First-principles data

K3BaPu2O9 (space group Cm) was studied in HSE06, where its calculated band gap equals 2.48 eV. K2MnF5·H2O (space group P2_1/m) was studied in r²SCAN+U, where its largest spin moment within a sphere equals 3.27 μB, its mean spin splitting in the top 1 eV of filled states equals 0.001 eV, its mean spin splitting in the bottom 1 eV of empty states equals 0.00 eV and its best other order less best altermagnet equals 0.0 meV per magnetic atom.